{"formula": "the reaction SiClI* → SiCl* + I* on Si/Ti-terminated C54-TiSi2(131) (axes a < b < c)", "xc": "RPBE//rev-vdW-DF2", "remark": "no saddle was found on the path; further bonds break past the saddle", "maximum energy along the proposed reaction path, relative to the adsorbed reactant [eV]": 0.00}